Calculated properties

We ran r2SCAN+SOC on a neutral Se monovacancy (V_Se) (3-fold site) in Pd5Se8 [I-4m2, tetragonal] (26-atom simulation cell, Pd-rich chemical potentials) (remark: doubtful: it includes the strain energy of another functional's geometry) and found that its formation energy is 0.38 eV.
We ran r²SCAN on the (11-20) face of KTlCl2 [R3m, rhombohedral] (10.8 Å thick film) and found that its ionization energy is 5.79 eV.
When a neutral native H interstitial (H_i) in H3CuZnO3Cl [P21/m, monoclinic] (36-atom supercell) is calculated with HSE06 (remark: doubtful), the calculated widest gap near the Fermi level is 1.242 eV.
When a two-dimensional crystal of Pt3TiTeSe7 [Cm, monoclinic] (2-layer stack) is calculated with r2SCAN+rVV10, the cleavage energy is 0.34 J/m2.
We ran PBEsol on the (100) face of MnPt2Cu6 [C2/m, monoclinic] (10.5 Å thick film) (remark: not the ground state) and found that its surface energy is 1.99 J/m2.
We ran r²SCAN on a neutral Pt-on-Ge antisite (site 1 of 3) in Ti4Pt4Ge3Si [Cm] (36-atom cell) and found that its largest spin moment on one atom is 0.251 μB.
When the (010) face of Cd4HgS3Se2 [R3m, rhombohedral] (4.2 Å thick film) is calculated with vdW-DF2, the ionization energy is 5.82 eV.
We ran TASK on W2Se3Te [P2/m] and found that its hole mass (harmonic mean over directions) is 0.890 m_e.
When ZrPd2In [Fm-3m] is calculated with PBEsol, the volume is 17.4 Å³/atom.
We ran r²SCAN on Fe substituting for Co in ScCoSn4 [Fmmm] (1 in 4) (remark: doubtful: the cells may be in different spin or electronic states, so their differences needn't come from the stated change) and found that its lattice constant c is 12.57 Å, its mean distance from the doped site to its 8 nearest neighbours is 2.771 Å and its change in volume per atom is 1.010 %.
We ran rev-vdW-DF2 on a neutral H interstitial in Y8Si3Te3Se [R-3m] (30-atom cell) and found that its density of states within about 0.4 eV of the Fermi level is 0.384 states/eV per atom.
When a P substitutional on Se (P_Se) (site 2 of 3) in La3MnGaSe7 [P63, hexagonal] (1 of 28 replaced) is calculated with r²SCAN (remark: not the ground state), the lattice constant a is 10.59 Å, the lattice constant c is 6.449 Å, the mean distance from the doped site to its nearest neighbour is 2.303 Å and the change in volume per atom is -0.441 %.
When an Ag substitutional on Ti (Ag_Ti) in TiTaAl4 [Cmcm, orthorhombic] (1 of 6 replaced) is calculated with LAK, the density of states within about 0.4 eV of the Fermi level is 0.382 states/eV per atom.
When Ge7Si7C2 [P1, triclinic] is calculated with rev-vdW-DF2, the calculated gap between filled and empty levels is 0.000 eV.
When a P substitutional on C (P_C) (site 1 of 6) in Hf2Mo2C3Si [P3m1, trigonal] (P doping level: 16.7%) is calculated with HSE06, the density of states within about 0.4 eV of the Fermi level is 0.352 states/eV per atom.
When the (110) face of TiRuRhIn [F-43m, cubic] (4.4 Å thick film) is calculated with r²SCAN, the work function is 4.61 eV.
We ran r²SCAN on a Zn substitutional on Si (Zn_Si) (5-fold site) in YIr2Si2 [P4/nmm, tetragonal] (Zn doping level: 12.5%) and found that its lattice constant a is 4.147 Å, its lattice constant c is 9.766 Å, its mean distance from the doped site to its 5 nearest neighbours is 2.526 Å and its change in volume per atom is 1.072 %.
When the (100) face of BeZn4Se3Te2 [Imm2, orthorhombic] (8.1 Å thick film) is calculated with r²SCAN, the ionization energy is 5.55 eV.
When a Bi substitutional on Si (Bi_Si) in quartz (silica) [P3221, trigonal] (1 of 9 replaced) is calculated with r²SCAN, the substitution energy is 7.81 eV.
We ran HSE06 on a Sb substitutional on Ti (Sb_Ti) in Ti4O5 [I4/m, tetragonal] (1 of 16 replaced) and found that its density of states within about 0.4 eV of the Fermi level is 0.148 states/eV per atom.
We ran HSEsol on a (010)-oriented film of Sc5HfZn6 (approx. thickness: 14 Å, orientation: {110} (parent cubic basis), substitution: Y for outermost Sc) and found that its density of states within about 0.2 eV of the Fermi level is 0.715 states/eV per atom.
We ran HSE06 on a Ga substitutional on Sn (Ga_Sn) (site 1 of 2) in SrCaSn2Te4 [P2/m, monoclinic] (1 of 8 replaced) (remark: doubtful: the k-mesh, or the interpolation on it, may be too coarse) and found that its calculated widest gap near the Fermi level is 1.531 eV.
We ran r²SCAN on PtCu3Al4 [Im-3m, cubic] and found that its volume is 13.3 Å³/atom.
When the (100) face of TiTa2Nb2 [C2/m, monoclinic] (13.4 Å thick film) is calculated with r²SCAN, the mean distance to the nearest neighbour is 2.740 Å, the distance between the film's outermost nuclei is 11.74 Å and the shortest distance between two atoms is 2.695 Å.